{"formula": "CuV3O8", "sg": "Cm, no. 8", "xc": "PBEsol+U", "remark": "signs depend on the cell's orientation", "piezoelectric constant e11 [C/m2]": -1.26, "piezoelectric constant e12 [C/m2]": -0.03, "piezoelectric constant e13 [C/m2]": -0.24, "piezoelectric constant e15 [C/m2]": 0.02, "piezoelectric constant e24 [C/m2]": 0.29, "piezoelectric constant e26 [C/m2]": -0.55}
{"formula": "VMo3Se8", "sg": "P-6m2, no. 187", "xc": "PBEsol+U", "remark": "signs depend on the cell's orientation", "piezoelectric constant e22 [C/m2]": 0.17}
{"formula": "Ag2HgSiSeS3", "sg": "Cm, no. 8", "xc": "r2SCAN meta-GGA", "remark": "signs depend on the cell's orientation", "piezoelectric constant e31 [C/m2]": 0.13, "piezoelectric constant e32 [C/m2]": 0.00, "piezoelectric constant e33 [C/m2]": 0.05, "piezoelectric constant e35 [C/m2]": 0.02}
{"formula": "Mn2FeGaO6", "sg": "P1, no. 1", "xc": "r2SCAN+U and HSE06", "remark": "signs depend on the cell's orientation", "piezoelectric constant e21 [C/m2]": 0.45, "piezoelectric constant e22 [C/m2]": 0.00, "piezoelectric constant e23 [C/m2]": 0.32, "piezoelectric constant e24 [C/m2]": -0.97, "piezoelectric constant e25 [C/m2]": 0.01, "piezoelectric constant e26 [C/m2]": 0.01}
{"formula": "BeS (beryllium monosulfide)", "sg": "P63mc, no. 186", "xc": "r2SCAN meta-GGA", "remark": "signs depend on the cell's orientation", "piezoelectric constant e15 [C/m2]": 0.13, "piezoelectric constant e31 [C/m2]": 0.13, "piezoelectric constant e33 [C/m2]": -0.28}
{"formula": "KVP2S7", "sg": "C2", "xc": "r2SCAN and HSE06", "remark": "signs depend on the cell's orientation", "piezoelectric constant e34 [C/m2]": -0.05, "piezoelectric constant e36 [C/m2]": 0.24}
{"formula": "PtSi3P2", "sg": "P1, no. 1", "xc": "r2SCAN meta-GGA", "remark": "signs depend on the cell's orientation", "piezoelectric constant e21 [C/m2]": 0.08, "piezoelectric constant e22 [C/m2]": -0.30, "piezoelectric constant e23 [C/m2]": 0.10, "piezoelectric constant e24 [C/m2]": 0.07, "piezoelectric constant e25 [C/m2]": 0.01, "piezoelectric constant e26 [C/m2]": 0.05}
{"formula": "CoPS (cobalt phosphosulphide)", "sg": "Pca21, no. 29", "xc": "r2SCAN meta-GGA", "remark": "signs depend on the cell's orientation", "piezoelectric constant e15 [C/m2]": 0.08, "piezoelectric constant e24 [C/m2]": 0.04, "piezoelectric constant e31 [C/m2]": 0.18, "piezoelectric constant e32 [C/m2]": -0.09, "piezoelectric constant e33 [C/m2]": -0.03}
{"formula": "MgZnSe2", "sg": "Cm", "xc": "r2SCAN+rVV10 and r2SCAN", "remark": "signs depend on the cell's orientation", "piezoelectric constant e31 [C/m2]": 0.05, "piezoelectric constant e32 [C/m2]": -0.12, "piezoelectric constant e33 [C/m2]": 0.07, "piezoelectric constant e35 [C/m2]": -0.10}
{"formula": "Ca2CdAs2", "sg": "Cmc21, no. 36", "xc": "r2SCAN+rVV10 and r2SCAN", "remark": "signs depend on the cell's orientation", "piezoelectric constant e15 [C/m2]": 0.05, "piezoelectric constant e24 [C/m2]": -0.20, "piezoelectric constant e31 [C/m2]": 0.14, "piezoelectric constant e32 [C/m2]": -0.55, "piezoelectric constant e33 [C/m2]": 0.87}
{"formula": "Ca4GdO(BO3)3", "sg": "Cm", "xc": "r2SCAN and HSE06", "remark": "signs depend on the cell's orientation", "piezoelectric constant e31 [C/m2]": 0.40, "piezoelectric constant e32 [C/m2]": 0.52, "piezoelectric constant e33 [C/m2]": -0.14, "piezoelectric constant e35 [C/m2]": -0.04}
{"formula": "ordered Mg0.5Cd0.5Te", "sg": "P-4m2, no. 115", "xc": "r2SCAN+rVV10 and r2SCAN", "remark": "signs depend on the cell's orientation", "piezoelectric constant e15 [C/m2]": -0.12, "piezoelectric constant e31 [C/m2]": -0.13}
{"formula": "CuCoAs2O7", "sg": "P1, no. 1", "xc": "r2SCAN+U and HSE06", "remark": "signs depend on the cell's orientation", "piezoelectric constant e31 [C/m2]": -0.19, "piezoelectric constant e32 [C/m2]": -0.12, "piezoelectric constant e33 [C/m2]": 0.00, "piezoelectric constant e34 [C/m2]": 0.19, "piezoelectric constant e35 [C/m2]": -0.16, "piezoelectric constant e36 [C/m2]": -0.16}
{"formula": "BaCo(CO3)F2", "sg": "P63, no. 173", "xc": "r2SCAN+U and HSE06", "remark": "signs depend on the cell's orientation", "piezoelectric constant e14 [C/m2]": -0.02, "piezoelectric constant e15 [C/m2]": 0.00, "piezoelectric constant e31 [C/m2]": -0.13, "piezoelectric constant e33 [C/m2]": -0.30}
{"formula": "BaVOF4", "sg": "Fdd2, no. 43", "xc": "r2SCAN+U and HSE06", "remark": "signs depend on the cell's orientation", "piezoelectric constant e15 [C/m2]": 0.27, "piezoelectric constant e24 [C/m2]": -0.22, "piezoelectric constant e31 [C/m2]": 0.39, "piezoelectric constant e32 [C/m2]": -0.10, "piezoelectric constant e33 [C/m2]": 0.71}
{"formula": "MgCd2ZnSe4", "sg": "I-4", "xc": "r2SCAN+rVV10 and r2SCAN", "remark": "signs depend on the cell's orientation", "piezoelectric constant e14 [C/m2]": -0.20, "piezoelectric constant e15 [C/m2]": 0.01, "piezoelectric constant e31 [C/m2]": 0.01, "piezoelectric constant e36 [C/m2]": -0.19}
{"formula": "MoTeSe", "sg": "R3m, no. 160", "xc": "r2SCAN+rVV10 and r2SCAN", "remark": "signs depend on the cell's orientation", "piezoelectric constant e15 [C/m2]": -0.01, "piezoelectric constant e22 [C/m2]": -0.60, "piezoelectric constant e31 [C/m2]": -0.04, "piezoelectric constant e33 [C/m2]": -0.23}
{"formula": "MgGa2SiN4", "sg": "I-42m", "xc": "r2SCAN meta-GGA", "remark": "signs depend on the cell's orientation", "piezoelectric constant e14 [C/m2]": -0.45, "piezoelectric constant e36 [C/m2]": -0.73}
{"formula": "MnAl2SeS3", "sg": "P1", "xc": "r2SCAN and HSE06", "remark": "signs depend on the cell's orientation", "piezoelectric constant e31 [C/m2]": -0.02, "piezoelectric constant e32 [C/m2]": 0.07, "piezoelectric constant e33 [C/m2]": -0.02, "piezoelectric constant e34 [C/m2]": 0.00, "piezoelectric constant e35 [C/m2]": -0.02, "piezoelectric constant e36 [C/m2]": 0.20}
{"formula": "Ag2AsPSe4", "sg": "P1, no. 1", "xc": "r2SCAN+rVV10 and r2SCAN", "remark": "signs depend on the cell's orientation", "piezoelectric constant e31 [C/m2]": -0.04, "piezoelectric constant e32 [C/m2]": -0.04, "piezoelectric constant e33 [C/m2]": -0.14, "piezoelectric constant e34 [C/m2]": -0.08, "piezoelectric constant e35 [C/m2]": -0.07, "piezoelectric constant e36 [C/m2]": 0.01}
{"formula": "BaCu2(TeO3)2Cl2", "sg": "P21, no. 4", "xc": "r2SCAN and HSE06", "remark": "signs depend on the cell's orientation", "piezoelectric constant e14 [C/m2]": -0.01, "piezoelectric constant e16 [C/m2]": 0.08, "piezoelectric constant e21 [C/m2]": 0.13, "piezoelectric constant e22 [C/m2]": 0.07, "piezoelectric constant e23 [C/m2]": 0.09, "piezoelectric constant e25 [C/m2]": 0.01}
{"formula": "AgMg2GaSe4", "sg": "I-42m", "xc": "r2SCAN+rVV10 and r2SCAN", "remark": "signs depend on the cell's orientation", "piezoelectric constant e14 [C/m2]": -0.21, "piezoelectric constant e36 [C/m2]": -0.16}
{"formula": "La5Mo4O16", "sg": "P1, no. 1", "xc": "r2SCAN+U and PBEsol+U", "remark": "signs depend on the cell's orientation", "piezoelectric constant e31 [C/m2]": -0.12, "piezoelectric constant e32 [C/m2]": -0.08, "piezoelectric constant e33 [C/m2]": 0.19, "piezoelectric constant e34 [C/m2]": -0.12, "piezoelectric constant e35 [C/m2]": 0.01, "piezoelectric constant e36 [C/m2]": -0.02}
{"formula": "ordered CuGa0.5Al0.5Te2", "sg": "I-4, no. 82", "xc": "r2SCAN+rVV10 and r2SCAN", "remark": "signs depend on the cell's orientation", "piezoelectric constant e14 [C/m2]": -0.06, "piezoelectric constant e15 [C/m2]": 0.02, "piezoelectric constant e31 [C/m2]": 0.01, "piezoelectric constant e36 [C/m2]": -0.05}
{"formula": "ordered Mg0.25Zn0.75S", "sg": "Pm, no. 6", "xc": "r2SCAN meta-GGA", "remark": "signs depend on the cell's orientation", "piezoelectric constant e31 [C/m2]": 0.00, "piezoelectric constant e32 [C/m2]": 0.07, "piezoelectric constant e33 [C/m2]": -0.08, "piezoelectric constant e35 [C/m2]": 0.15}
{"formula": "HfP2Se6", "sg": "R3", "xc": "r2SCAN+rVV10 and r2SCAN", "remark": "signs depend on the cell's orientation", "piezoelectric constant e11 [C/m2]": 0.01, "piezoelectric constant e14 [C/m2]": -0.01, "piezoelectric constant e15 [C/m2]": 0.01, "piezoelectric constant e22 [C/m2]": 0.08, "piezoelectric constant e31 [C/m2]": 0.01, "piezoelectric constant e33 [C/m2]": -0.02}
{"formula": "BaLaCuO2(BO3)", "sg": "P4bm", "xc": "r2SCAN and HSE06", "remark": "signs depend on the cell's orientation", "piezoelectric constant e15 [C/m2]": 0.22, "piezoelectric constant e31 [C/m2]": 0.15, "piezoelectric constant e33 [C/m2]": 1.33}
{"formula": "C4H12BKO12Sr", "sg": "P1, no. 1", "xc": "r2SCAN+rVV10 and r2SCAN", "remark": "signs depend on the cell's orientation", "piezoelectric constant e11 [C/m2]": 0.05, "piezoelectric constant e12 [C/m2]": -0.13, "piezoelectric constant e13 [C/m2]": 0.21, "piezoelectric constant e14 [C/m2]": -0.10, "piezoelectric constant e15 [C/m2]": -0.13, "piezoelectric constant e16 [C/m2]": -0.09}
{"formula": "MgHg2S3", "sg": "Imm2, no. 44", "xc": "r2SCAN+rVV10 and r2SCAN", "remark": "signs depend on the cell's orientation", "piezoelectric constant e15 [C/m2]": -0.59, "piezoelectric constant e24 [C/m2]": 0.55, "piezoelectric constant e31 [C/m2]": -0.58, "piezoelectric constant e32 [C/m2]": 0.52, "piezoelectric constant e33 [C/m2]": 0.06}
{"formula": "ordered Ba0.5Sr0.5Te0.5S0.5", "sg": "R3m, no. 160", "xc": "r2SCAN+rVV10 and r2SCAN", "remark": "signs depend on the cell's orientation", "piezoelectric constant e15 [C/m2]": 0.08, "piezoelectric constant e22 [C/m2]": -0.08, "piezoelectric constant e31 [C/m2]": 0.08, "piezoelectric constant e33 [C/m2]": -0.01}
{"formula": "InAlSnF6", "sg": "Cm, no. 8", "xc": "r2SCAN+rVV10 and r2SCAN", "remark": "signs depend on the cell's orientation", "piezoelectric constant e11 [C/m2]": -0.37, "piezoelectric constant e12 [C/m2]": -0.09, "piezoelectric constant e13 [C/m2]": 0.04, "piezoelectric constant e15 [C/m2]": -0.05, "piezoelectric constant e24 [C/m2]": -0.17, "piezoelectric constant e26 [C/m2]": 0.04}
{"formula": "Nb3SBr7", "sg": "P3m1", "xc": "r2SCAN+rVV10 and r2SCAN", "remark": "signs depend on the cell's orientation", "piezoelectric constant e15 [C/m2]": 0.03, "piezoelectric constant e22 [C/m2]": 0.12, "piezoelectric constant e31 [C/m2]": -0.03, "piezoelectric constant e33 [C/m2]": 0.22}